DFT results

1. otherwise clean InAs(110), reaction C2H5* → C2H5(g) (desorption of a radical) at a surface In atom, a neighbouring As bears nothing, 1.57 nm² cell: r2SCAN+rVV10 In–C bond length in the reactant state, before scission 2.18 Å